Computed values

optB86b-vdW run on Ho3InO6 (#146) (remark: 4f moments left out) finished: net magnetization = 0.00 Bohr magnetons per atom
the learned potential PET-MAD, at its own relaxed structure and not DFT's run on Hf5Au3B (#193) finished: V0 (MLIP-relaxed structure) = 18.27 Å³ per atom, ML-potential energy of formation for structures optimised with the same potential = -0.585 eV/atom, energy relative to competing phases from a machine-learning potential at its own optimized geometries = 6 meV atom⁻¹
r²SCAN run on ordered Sr0.5Ca0.5HfO3 (#121) finished: atomic volume = 13.3 Å³ per atom
r²SCAN+U run on gamma-Ag2WO4 (Fd-3m) finished: atomic volume = 14.6 Å³ per atom
GGA-PBE run on NiP (P63/mmc) finished: crystal density = 5.91 g/cm3, signed distance to the hull of all other phases (positive above) = 68 meV atom⁻¹, cohesive energy per atom = 4.52 eV/atom, density of states at the Fermi energy = 0.42 per eV per atom
r²SCAN run on L12 MnNi3 (Pm-3m) finished: crystal density = 8.59 g/cm3, signed distance to the hull of all other phases (positive above) = -33 meV atom⁻¹, cohesive energy per atom = 4.50 eV/atom, density of states at the Fermi energy = 0.44 per eV per atom
GGA-PBE run on GdPaO4 (P4/mmm) finished: largest atomic magnetic moment = 6.82 Bohr magnetons, μ_0M_s = 0.00 T, E(lowest non-FM order) − E(FM) = -2 meV per magnetic atom
r²SCAN+rVV10 run on La4NiMn3O12 (#148), element: La finished: principal EFG component Vzz at La = 8.12 10²¹ V/m², EFG asymmetry parameter η at La = 0.00, lanthanum-139 nuclear quadrupole coupling constant = 40.47 MHz, frequency of the ¹³⁹La ±5/2 ↔ ±7/2 NQR transition = 8.67 MHz
r²SCAN run on CaPd2As2 (I4/mmm) finished: crystal density = 7.07 g/cm3, cohesive energy per atom = 4.00 eV/atom, density of states at the Fermi energy = 0.35 per eV per atom
GGA-PBE run on perovskite-type rubidium niobate (#38) finished: crystal density = 5.18 g/cm3, signed distance to the hull of all other phases (positive above) = 63 meV atom⁻¹, cohesive energy per atom = 5.87 eV/atom
r²SCANh run on calcium hafnate (#148) finished: calculated E_gap = 6.51 eV
vdW-DF3-opt2 run on Cu2As2O7 (C2/m) finished: net magnetization = 0.00 Bohr magnetons per atom